DFT results

the reaction Ru(CH2CHCH2)2(cod)* → Ru(cyclo[CCH2CH2CHCHCH2CH2CH])(CH2CHCH2)2* + H* on Ru(0001) precovered with 10.1 H per nm², 1.59 nm² cell, cod: 1,5-cyclooctadiene by RPBE//rev-vdW-DF2 (remark: the search may have missed a lower arrangement of the layer) => ΔETS relative to the clean surface (gas-phase reference for both) 0.77 eV